DFT results

formula & space group & theory & formation energy [eV/atom] \\
\hline
NbVO5 & Pnma & r²SCAN & -2.72 \\
triclinic BiSb2S5 & No. 2 & r²SCAN+rVV10 & -0.30 \\
monoclinic Mg5Si & No. 11 & r²SCAN & 0.05 \\
Co4Sn & R-3m & r²SCAN & 0.15 \\